Simulation summary

formula, case, functional, remark, energy with respect to 0.625 BaTiO₃ + 0.375 LaAlO₃ in their perovskite phases [meV per formula unit]
"(La, Al) co-substituted perovskite BaTiO₃ (3 La on Ba sites and 3 Al on Ti sites per 8 formula units)", "one SQS supercell, lattice and ions fully relaxed", DFT-PBEsol, not checked against measurements, 140.1